According to PBEsol+SOC, monoclinic Hg₃AsClI₂ (space group Pm, No. 6) has a polycrystalline shear modulus in the Voigt-Reuss-Hill approximation of 6.53 GPa, an E_Hill of 16.83 GPa, a VRH Poisson's ratio of 0.288, a vL (polycrystal) of 1.760 km/s and a polycrystalline shear wave velocity of 0.960 km/s. According to r²SCAN, monoclinic sodium oxide (NaO₃) (space group P2₁, No. 4) has an E_form of -0.5 eV per atom. At the rVV10 level, Nb3ZrS5Te3 (space group P3m1) shows a bulk modulus K of 40 GPa. According to GGA-PBEsol, K2PdSe2 (space group Immm) (remark: without LO-TO splitting) has a highest Γ-point phonon frequency of 236 cm-1. At the SOGGA11 level, cubic Sr₆Pb₂SO (space group Fm-3m, No. 225) shows a polycrystalline shear wave velocity of 2.229 km/s and an elastic Debye temperature θD of 225.6 K. At the r²SCAN level, triclinic ordered KInSi₀.₅Ge₁.₅O₆ (space group P1, No. 1) shows a lowest Γ-point phonon frequency excluding acoustic modes (imaginary reported as negative) of 75.54 cm-1, a mean electronic dielectric constant ε∞ of 3.185 and a static refractive index n(0) averaged over directions of 1.785. At the HISS+SOC level, Ca4Bi2O (space group I4/mmm) shows a calculated smallest valence-to-conduction band gap at the same k-point of 1.475 eV. According to rSCAN, RhIr (space group P-3m1) has an atomic volume of 14 Å³ per atom.